DFT results

Calculations on the reaction O-[C3H9Si]* + HfCpCl3 → O-Hf(C5H5)Cl2* + [C3H9Si]Cl (HfCpCl3 = trichloro(cyclopentadienyl)hafnium) at a full inhibitor layer of (dimethylamino)trimethylsilane (bound by SiMe3(NMe2) + H* → SiC3H9* + C2H7N; 2.5 per nm²) on amorphous HfO2 with 6.7×10¹⁴ OH/cm² (1.19 nm² cell, gas at 10 Pa) with transition-state theory on r2SCAN+rVV10 (remark: not checked against measurements; from a constrained structure, not a true saddle; one patch of a glass that a learned potential made; the products lie above the transition state; with estimated vibrations) yield a log10(r_net / s⁻¹) per site at 150 °C, competing reactions neglected of -1.5, a log10(r_net / s⁻¹) per site at 250 °C, competing reactions neglected of -1.6 and a log10(r_net / s⁻¹) per site at 350 °C, competing reactions neglected of -1.6.
With transition-state theory on rev-vdW-DF2//r2SCAN+rVV10, we obtain for the reaction O-H* + Mo(NMe2)4 → O-Mo(NMe2)3* + HNMe2 (Mo(NMe2)4 = tetrakis(dimethylamido)molybdenum) at a full inhibitor layer of acetic acid (bound by AcOH + OH* → C2H3O2* + H2O; 3.4 per nm²), less one molecule per cell, on amorphous SiO2 with 4.1 OH per nm² (1.45 nm² cell, gas at 10 Pa) (remark: not checked against measurements; from a constrained structure, not a true saddle; one patch of a glass that a learned potential made; the slab has a lower form; with estimated vibrations) a log10(r_net / s⁻¹) per site at 150 °C, competing reactions neglected of -0.2, a log10(r_net / s⁻¹) per site at 250 °C, competing reactions neglected of -1.1 and a log10(r_net / s⁻¹) per site at 350 °C, competing reactions neglected of -1.7.